1. a free-standing (100) film of 4 cation layers cut from cubic (Fm-3m) HfO2, bare: r2SCAN+rVV10 (remark: not checked against measurements; the film left that phase as it relaxed, and what it became depends on the search) mean cation Bader charge Q$_{B}$ in cation layer 1 from the surface, averaged over the upper and lower faces 2.58 e, mean cation Bader charge Q$_{B}$ in cation layer 2 from the surface, averaged over the upper and lower faces 2.64 e
2. vacuum-separated ZrO$_{2}$ (111) slab containing 2 cation planes and constructed from the nonpolar orthorhombic structure (space group Pbcn), indexed on a 5.0 × 5.6 × 5.2 Å cell, bare: r2SCAN+rVV10 (remark: not checked against measurements; the Pbcn crystal isn't quite a minimum; it may have no barrier to the lower form; only metastable) mean cation Bader charge Q$_{B}$ in cation layer 1 from the surface, averaged over the upper and lower faces 2.63 e